monoclinic HfO2 (space group P21/c, monoclinic), Nb_Hf–Sc_Hf pair, in the q = 0 charge state by r2SCAN meta-GGA (remark: such values missed their lab check) => initial-state O 1s core-level binding energy shift relative to the pristine crystal for an atom 3.0 Å from the defect center 0.20 eV, initial-state O 1s core-level binding energy shift relative to the pristine crystal for an atom 3.2 Å from the defect center 0.37 eV, initial-state O 1s core-level binding energy shift relative to the pristine crystal for an atom 3.6 Å from the defect center 0.36 eV, initial-state O 1s core-level binding energy shift relative to the pristine crystal for an atom 3.8 Å from the defect center -0.22 eV, initial-state O 1s core-level binding energy shift relative to the pristine crystal for an atom 4.0 Å from the defect center -0.23 eV, initial-state O 1s core-level binding energy shift relative to the pristine crystal for an atom 4.1 Å from the defect center 0.04 eV
beta-Ga2O3, Li_Ga–Li_i pair, charge state -1, at the Ga site coordinated by 6 O at 1.94–2.08 Å by r2SCAN meta-GGA (remark: such values missed their lab check) => initial-state contribution to the O 1s XPS binding-energy shift from the pristine crystal, averaged over 2 atoms 1.8 Å from the defect centre -1.13 eV, initial-state O 1s core-level binding energy shift relative to the pristine crystal for an atom 1.9 Å from the defect center -0.82 eV, O 1s binding energy shift from the defect-free crystal in the initial-state approximation, for one atom 2.5 Å from the defect centre (lower value of 2 site types at this distance) -1.39 eV, O 1s BE(defective) − BE(pristine), initial state only, 2-atom mean for the higher-valued of 2 kinds of site at 2.5 Å from the defect centre -0.93 eV, initial-state O 1s core-level binding energy shift relative to the pristine crystal for an atom 3.0 Å from the defect center -0.01 eV, initial-state O 1s core-level binding energy shift relative to the pristine crystal for an atom 4.1 Å from the defect center -0.31 eV
monoclinic ZrO2, Sr_Zr–V_O pair, charge state 0, at the O site coordinated by 3 Zr at 2.05–2.16 Å by r2SCAN meta-GGA (remark: such values missed their lab check) => initial-state O 1s core-level binding energy shift relative to the pristine crystal for an atom 3.0 Å from the defect center (2nd highest value among 3 inequivalent site types at that distance) 0.27 eV, initial-state O 1s ΔBE referenced to the defect-free host (1 atom, distance to defect center 3.0 Å, algebraic maximum over 3 nonequivalent sites at that distance) 0.55 eV, mean O 1s BE shift vs. defect-free bulk in the initial-state approximation (2 atoms 3.3 Å from the defect centre, lower-valued of 2 groups at this distance) -0.47 eV, initial-state ΔE_B(O 1s) w.r.t. perfect crystal (one atom at r = 3.3 Å from defect center, higher-valued of 2 site types at this r) 0.07 eV, initial-state O 1s core-level binding energy shift relative to the pristine crystal for an atom 4.0 Å from the defect center 0.08 eV, initial-state O 1s core-level binding energy shift relative to the pristine crystal for an atom 5.0 Å from the defect center 0.52 eV
α-Al2O3, Y_Al–H_i pair, in the q = +1 charge state by r2SCAN meta-GGA (remark: such values missed their lab check) => initial-state O 1s core-level binding energy shift relative to the pristine crystal for an atom 1.0 Å from the defect center 2.25 eV, initial-state O 1s core-level binding energy shift relative to the pristine crystal for an atom 1.9 Å from the defect center 0.30 eV, initial-state O 1s core-level binding energy shift relative to the pristine crystal for an atom 2.3 Å from the defect center 0.20 eV, initial-state O 1s core-level binding energy shift relative to the pristine crystal for an atom 2.4 Å from the defect center 0.33 eV, initial-state O 1s core-level binding energy shift relative to the pristine crystal for an atom 2.6 Å from the defect center 0.43 eV, initial-state O 1s core-level binding energy shift relative to the pristine crystal for an atom 2.7 Å from the defect center 0.70 eV
ordered Hf0.5Zr0.5O2 (space group Pc, monoclinic), Al_Hf–Ta_Hf pair, defect with net charge 0 in the polar orthorhombic polymorph, (001) planes occupied alternately by hafnium and zirconium by r2SCAN meta-GGA (remark: such values missed their lab check) => initial-state O 1s core-level binding energy shift relative to the pristine crystal for an atom 2.9 Å from the defect center 0.27 eV, initial-state O 1s core-level binding energy shift relative to the pristine crystal for an atom 3.0 Å from the defect center 0.30 eV, initial-state O 1s core-level binding energy shift relative to the pristine crystal for an atom 3.2 Å from the defect center -0.20 eV, initial-state O 1s core-level binding energy shift relative to the pristine crystal for an atom 3.3 Å from the defect center -0.02 eV, initial-state O 1s core-level binding energy shift relative to the pristine crystal for an atom 3.5 Å from the defect center 0.04 eV, O 1s binding energy shift from the defect-free crystal in the initial-state approximation, for one atom 3.7 Å from the defect centre (lower value of 2 site types at this distance) -0.21 eV
MgO (space group Fm-3m), B on Mg's site next to Ga on Mg's site, charge 0 by r2SCAN meta-GGA (remark: such values missed their lab check) => initial-state O 1s core-level binding energy shift relative to the pristine crystal for an atom 3.6 Å from the defect center -1.07 eV, initial-state O 1s core-level binding energy shift relative to the pristine crystal for an atom 3.7 Å from the defect center -1.08 eV
alpha-quartz GeO2 (space group P3121, trigonal), P_Ge–Y_Ge pair, in the q = 0 charge state by r2SCAN meta-GGA (remark: such values missed their lab check) => initial-state O 1s core-level binding energy shift relative to the pristine crystal for an atom 4.7 Å from the defect center 0.19 eV, initial-state Ge 2p core-level binding energy shift relative to the pristine crystal for an atom 4.7 Å from the defect center 0.45 eV, initial-state O 1s core-level binding energy shift relative to the pristine crystal for an atom 5.0 Å from the defect center 0.06 eV